Simulation summary

Rb3CmF8 in I4/mmm, no. 139 by r²SCAN → total magnetic moment 5 μB per formula unit, magnetization 0.25 T
YCmSe3 in Cmcm by r2SCAN+rVV10 → total magnetic moment 0.00 μB per formula unit
Pa4CmO10 in R-3m, no. 166 by r²SCAN → total magnetic moment 0.00 μB per formula unit
RbCm(SO4)2 in P2/c, no. 13 by r²SCAN → total magnetic moment 0.00 μB per formula unit
CmI2Br in C2/m by r2SCAN+rVV10 → total magnetic moment 0.00 μB per formula unit
Li2CeCmMo4O16 in P-4 by r2SCAN+U → total magnetic moment 8 μB per formula unit, magnetization 0.30 T
CmFeAsO in P4/nmm, no. 129 by r²SCAN → total magnetic moment 0.00 μB per formula unit
NaCm3SiS7 in P63, no. 173 by r²SCAN → total magnetic moment 0.00 μB per formula unit